LuF3 [P63/m] by DFT (PBEsol) (remark: doubtful) -> mass density 7.678 g/cm^3 [expt.: LuF3 (Pnma): density = 8.44 g/cm³]
AuZn2Pb intermetallic [P4/mmm] by r2SCAN meta-GGA -> mass density 11.20 g/cm^3, average distance from each atom to its closest neighbor 2.840 Å, cell parameter a 3.235 Å, unit cell dimension c 7.581 Å, average nearest-neighbor distance at the 10-coordinate Pb site 3.257 Å
CrCo5Cu2 intermetallic [I4/mmm] by r2SCAN meta-GGA (remark: doubtful) -> mass density 8.759 g/cm^3, average distance from each atom to its closest neighbor 2.473 Å, cell parameter a 3.497 Å, unit cell dimension c 14.69 Å, average nearest-neighbor distance at the 12-coordinate Co site 2.512 Å
La3TiO (lanthanum titanium oxide) [Pm-3m] by DFT (PBEsol) -> mass density 6.537 g/cm^3, average distance from each atom to its closest neighbor 2.686 Å, cell parameter a 4.961 Å, average nearest-neighbor distance at the 2-coordinate La site 2.480 Å
Mo2Ru3 intermetallic [I4/mmm] by r2SCAN meta-GGA -> mass density 11.07 g/cm^3, average distance from each atom to its closest neighbor 2.588 Å, cell parameter a 3.165 Å, unit cell dimension c 14.83 Å, average nearest-neighbor distance at the 8-coordinate Mo site 2.655 Å
Sn5Hg2Se3Te4 [Imm2] by DFT (PBEsol) -> mass density 7.368 g/cm^3, average distance from each atom to its closest neighbor 2.943 Å, cell parameter a 4.295 Å, b-axis length 6.010 Å, unit cell dimension c 30.42 Å, average nearest-neighbor distance at the 6-coordinate Hg site 3.041 Å
Pt5Cd intermetallic [Cmmm] by r2SCAN meta-GGA -> mass density 18.99 g/cm^3, average distance from each atom to its closest neighbor 2.784 Å, cell parameter a 4.015 Å, unit cell dimension c 3.936 Å, average nearest-neighbor distance at the 12-coordinate Cd site 2.829 Å
Sc2SbS [R-3m] by r2SCAN meta-GGA -> mass density 4.751 g/cm^3, average distance from each atom to its closest neighbor 2.720 Å, cell parameter a 3.885 Å, unit cell dimension c 19.55 Å, average nearest-neighbor distance at the 6-coordinate Sb site 2.889 Å
CaAuAg3 [I4mm] by r2SCAN meta-GGA -> mass density 8.669 g/cm^3, average distance from each atom to its closest neighbor 2.806 Å, cell parameter a 4.038 Å, Ag-site bond distance averaged over the first neighbor shell 2.817 Å
Cd8S6TeSe [Pm] by r2SCAN meta-GGA -> mass density 4.998 g/cm^3, average distance from each atom to its closest neighbor 2.571 Å, cell parameter a 6.914 Å, b-axis length 8.490 Å, unit cell dimension c 7.349 Å, lattice angle β of the conventional cell 90.04 deg
MgVN2 (magnesium vanadium nitride) [P6_3/mmc] by r2SCAN meta-GGA -> mass density 4.710 g/cm^3, average distance from each atom to its closest neighbor 2.070 Å, cell parameter a 2.865 Å, unit cell dimension c 10.24 Å, average nearest-neighbor distance at the 6-coordinate V site 2.048 Å
MnNi6Cu [P4/mmm] by r2SCAN meta-GGA -> mass density 8.929 g/cm^3, average distance from each atom to its closest neighbor 2.481 Å, cell parameter a 3.517 Å, unit cell dimension c 7.075 Å, average nearest-neighbor distance at the 12-coordinate Mn site 2.502 Å